DFT results

crystal & symmetry & case & functional & remark & result \\
\hline
Ir$_{3}$Zn$_{2}$ & R-3m & point defect Ga$_\text{Zn}$, 1-in-14 replacement & r2SCAN meta-GGA & - & density of electronic states g(E) within roughly 0.4 eV on either side of the Fermi level 0.626 states/eV per atom \\
Sc$_{3}$Co$_{2}$Ga & P4/mmm & point defect Ni$_\text{Co}$, 1-in-8 replacement & HSE06 hybrid DFT & - & density of electronic states g(E) within roughly 0.4 eV on either side of the Fermi level 0.325 states/eV per atom; spin polarisation near the Fermi level 29.39 %; total magnetization of the cell 5.712 Bohr magnetons; maximum spin magnetic moment on a single atom 1.700 Bohr magnetons \\
Hf4Co7Ge6 & Im-3m & - & mBEEF & - & density of electronic states g(E) within roughly 0.4 eV on either side of the Fermi level 0.506 states/eV per atom \\
Ti5Al2C2N & R-3m & neutral O interstitial, 40-atom cell & DFT (PBEsol) & - & density of electronic states g(E) within roughly 0.4 eV on either side of the Fermi level 0.371 states/eV per atom \\
IrMoO$_{5}$ & Amm2 & - & DFT-LDA & doubtful & density of electronic states g(E) within roughly 0.4 eV on either side of the Fermi level 0.372 states/eV per atom \\
Ba$_{3}$Fe$_{2}$BiO$_{9}$ & P-3m1 & point defect V$_\text{Ba}$[0] (site 1 of 2), 30-atom host supercell & HSE06 hybrid DFT & - & density of electronic states g(E) within roughly 0.4 eV on either side of the Fermi level 0.163 states/eV per atom; spin polarisation near the Fermi level -7.41 %; total magnetization of the cell 13.92 Bohr magnetons; maximum spin magnetic moment on a single atom 3.470 Bohr magnetons \\
Y2Co3Al & R-3m & - & DFT (PBEsol) & - & density of electronic states g(E) within roughly 0.4 eV on either side of the Fermi level 1.144 states/eV per atom \\
Cd$_{4}$SnS$_{3}$Te$_{2}$ & Cm & point defect V$_\text{Te}$[0] (next to 3 Cd and 3 Sn), 30-atom host supercell & optB88-vdW & - & density of electronic states g(E) within roughly 0.4 eV on either side of the Fermi level 0.180 states/eV per atom \\